Computed values

With vdW-DF2, we obtain for In$_3$P$_2$As (P6$_3$mc, no. 186) a heat of formation of -0.20 eV/atom.

Calculations on PtW$_2$ (I4/mcm, no. 140) with MACE-MPA-0 (machine-learned potential) yield a heat of formation of 0.15 eV/atom.

With HSE06 hybrid DFT, we obtain for Ta$_4$CN$_3$ (Pm, no. 6) a heat of formation of -0.83 eV/atom.

With GGA-PBEsol, we obtain for GdRbO2 (R-3m) a heat of formation of -2.47 eV/atom.

Calculations on Sr3Bi2 (P-3m1) with r2SCAN meta-GGA yield a heat of formation of -1.10 eV/atom.

Calculations on Mo$_3$TaW$_2$ (P2/m, no. 10) with r2SCAN meta-GGA yield a heat of formation of -0.07 eV/atom.

With r2SCAN meta-GGA, we obtain for Hg$_2$CdSTe$_2$ (P3m1, no. 156) a heat of formation of -0.34 eV/atom.

With PET-MAD-S 1.6 (machine-learned potential), we obtain for Lu₄N₂TeSSe (Cm) a heat of formation of -1.96 eV/atom.

With r2SCAN meta-GGA, we obtain for PtCuSrGe$_2$ (I$\bar{4}$m2, no. 119) a heat of formation of -0.60 eV/atom.

With RPA@r²SCAN, we obtain for Rb$_2$H$_2$SSe (Pm, no. 6) a heat of formation of -0.90 eV/atom.

With SevenNet-l3i5 (machine-learned potential), we obtain for RbCsCd2As2 (P-3m1) a heat of formation of -0.42 eV/atom.

With GGA-PBEsol, we obtain for TaGeP (P4/nmm, no. 129) a heat of formation of -0.53 eV/atom.

With DFT-LDA, we obtain for PdRuP (F$\bar{4}$3m, no. 216) a heat of formation of -0.53 eV/atom.

Calculations on Ir$_2$SrAs$_2$ (I4/mmm, no. 139) with rev-vdW-DF2 yield a heat of formation of -0.48 eV/atom.

Calculations on MoTi3C2Si2 (Pmm2) with r²SCAN+SOC yield a heat of formation of -0.29 eV/atom.

Calculations on SnSiO4 (Cmmm) with N12 yield a heat of formation of -2.09 eV/atom.

With GAM, we obtain for Co2Al2PbSi (Imma) a heat of formation of 0.11 eV/atom.

With PBEsol+D3(BJ), we obtain for CdNaRbS$_2$ (I$\bar{4}$m2, no. 119) (remark: doubtful: it includes the strain energy of another functional's geometry) a heat of formation of -1.02 eV/atom.

Calculations on ZrZnCu$_2$Se$_4$ (I$\bar{4}$2m, no. 121) with DFT-LDA (remark: doubtful: it includes the strain energy of another functional's geometry) yield a heat of formation of -0.58 eV/atom.

Calculations on Cd$_5$Pt (Cmmm, no. 65) with SevenNet-l3i5 (machine-learned potential) yield a heat of formation of -0.12 eV/atom.

As measured, PbSiO3 (alamosite, P2/c) has a formation enthalpy of -1144.9 kJ/mol (298.15 K). Calculations on PbSiO$_3$ (Pm$\bar{3}$m, no. 221) with r2SCAN meta-GGA yield a heat of formation of -1.96 eV/atom.

Calculations on ordered Cd$_{0.6}$Zn$_{0.4}$S$_{0.6}$Se$_{0.4}$ (R3m, no. 160) with HSE06 hybrid DFT (remark: doubtful: it includes the strain energy of another functional's geometry) yield a heat of formation of -0.82 eV/atom.

Calculations on NiTl$_2$Br$_5$ (I4mm, no. 107) with GGA-PBEsol yield a heat of formation of -0.67 eV/atom.

Calculations on D019 WIr3 (P63/mmc) with RPA@r²SCAN yield a heat of formation of -0.38 eV/atom.